DFT results

| crystal | symmetry | case | theory | remark | ¹⁷O Fermi contact term [MHz] | ¹⁷O axial hyperfine parameter b with A∥ = a + 2b [MHz] | ¹⁷O quadrupole coupling constant [MHz] | Voronoi spin population of the atom [electrons] |
|---|---|---|---|---|---|---|---|---|
| alpha-quartz SiO2 | P3221 | F on O's site next to a vacancy of O, charge 0, spin 1/2, about C1 symmetry, nucleus: O with 2 Si at 1.61 to 1.62 Å, 3.41 Å from the atom with the most spin | PBEsol on HSE06 geometries | - | -35.4 | -2.48 | -5.10 | 0.021 |
| monoclinic HfO₂ | P2₁/c | V_Hf center, charge -1, spin 1/2, about C1 symmetry, nucleus: O with 1 O at 1.32 Å and 2 Hf at 2.17 to 2.36 Å, 1.32 Å from the atom with the most spin | PBEsol on HSE06 geometries | the state is in doubt | -15.0 | -54.2 | -13.0 | 0.320 |